At the HSE06 hybrid DFT level, Na3SeF (Pm-3m, cubic) shows a net magnetic moment of 0.0 μB/atom.
According to rev-vdW-DF2, FrRbS (R-3m) has a net magnetic moment of 0.0 μB/atom.
At the r2SCAN-L level, Ag2Mo6Ta6Mg4C9 (C2/m, monoclinic) shows a net magnetic moment of 0.0 μB/atom.
At the HSEsol level, In18TlSb5S36 (Pm, monoclinic) shows a net magnetic moment of 0.0 μB/atom.
At the r2SCAN+rVV10 level, PbLi2TeO6 (C2, monoclinic) shows a net magnetic moment of 0.0 μB/atom.
According to r2SCAN+rVV10, GaHg7EuP15 (Cm, monoclinic) (remark: the magnetic order is undecided) has a net magnetic moment of 0.3 μB/atom.
At the r2SCAN+rVV10 level, Ti14V8SiCH3Se42 (R3, rhombohedral) (remark: the magnetic order is undecided) shows a net magnetic moment of 0.1 μB/atom.
At the r2SCAN meta-GGA level, Pd2Gd2O7 pyrochlore shows a net magnetic moment of 0.0 μB/atom.
At the r2SCAN meta-GGA level, Bi3LaO6 (P1, triclinic) shows a net magnetic moment of 0.0 μB/atom.
According to r2SCAN meta-GGA, BeAgKSiS4 (I-4, tetragonal) has a net magnetic moment of 0.0 μB/atom.
According to HSE06 hybrid DFT, beryllium tungstate (P6422, hexagonal) has a net magnetic moment of 0.0 μB/atom.
According to r2SCAN0, MgCN2 (R-3m) has a net magnetic moment of 0.0 μB/atom.
At the r2SCAN+rVV10 level, BaSiB2O6 (R-3, rhombohedral) shows a net magnetic moment of 0.0 μB/atom.
At the r2SCAN meta-GGA level, Si4O7S2 (P1, triclinic) shows a net magnetic moment of 0.0 μB/atom.
At the r2SCAN meta-GGA level, Sc7TiV7O32C (Fmm2, orthorhombic) shows a net magnetic moment of 0.0 μB/atom.
According to GGA-PBEsol, AlZn4LiSi6S6 (Cmc21, orthorhombic) has a net magnetic moment of 0.0 μB/atom.
According to r2SCAN+rVV10, Ca8Sr3Ba5Si8 (Pm, monoclinic) has a net magnetic moment of 0.0 μB/atom.
According to r2SCAN+rVV10, germanium(II) sulfide (Pm, monoclinic) has a net magnetic moment of 0.0 μB/atom.
At the r2SCAN meta-GGA level, Mg2Ba6Li4NF17 (P4/mmm, tetragonal) shows a net magnetic moment of 0.0 μB/atom.
At the HSE06 hybrid DFT level, Nb4Sn3O16 (Immm, orthorhombic) shows a net magnetic moment of 0.0 μB/atom.
At the r2SCAN+rVV10 level, Ba5K2F12 (R-3m, rhombohedral) shows a net magnetic moment of 0.0 μB/atom.
At the GGA-PBEsol level, Rh3Ti2GeSb3 (P3m1, trigonal) shows a net magnetic moment of 0.0 μB/atom.
According to r2SCAN meta-GGA, Pb4Mn4W (C2/m, monoclinic) has a net magnetic moment of 1.6 μB/atom.
At the GGA-PBEsol level, HfZr2N3 (I4/mmm) shows a net magnetic moment of 0.0 μB/atom.
At the r2SCAN meta-GGA level, barium carbodiimide (R3c, rhombohedral) shows a net magnetic moment of 0.0 μB/atom.
At the HSE06 hybrid DFT level, c-boron nitride shows a net magnetic moment of 0.0 μB/atom.
According to r2SCAN+rVV10, Ga2AlSe2S2 (R-3m) has a net magnetic moment of 0.0 μB/atom.
At the r2SCAN+rVV10 level, silver bismuth sulphide (P-3m1, trigonal) shows a net magnetic moment of 0.0 μB/atom.
At the r2SCAN meta-GGA level, In2Pt2LaLi3 (R-3m, rhombohedral) shows a net magnetic moment of 0.0 μB/atom.
At the r2SCAN+rVV10 level, Zn3SrS4 (I-42m, tetragonal) shows a net magnetic moment of 0.0 μB/atom.
At the r2SCAN+rVV10 level, Ag3NaGe4Si3S12 (R3c, rhombohedral) shows a net magnetic moment of 0.0 μB/atom.
At the HSE06 hybrid DFT level, Ca3B2N4 (I213, cubic) shows a net magnetic moment of 0.0 μB/atom.